Simulation summary

Q: What does GGA-PBEsol give for Fe2Pt in P-3m1 (at 20 GPa)?
A: The electronic density of states near the Fermi level (within about 0.2 eV) is 1.181 states/eV per atom, the spin polarization near the Fermi level is -69.11 % and the largest single-site spin moment (m_max) is 2.724 μ_B.

Task: estimate the LDA result for InGaAsSb in P3m1.
Answer: electronic density of states near the Fermi level (within about 0.2 eV) 0.118 states/eV per atom

Q: What does r²SCAN give for Hf5WZn2 in I4/mmm?
A: The electronic density of states near the Fermi level (within about 0.2 eV) is 0.880 states/eV per atom.

Task: estimate the LDA result for Sc2Au2Cd3 in C2/m.
Answer: electronic density of states near the Fermi level (within about 0.2 eV) 0.493 states/eV per atom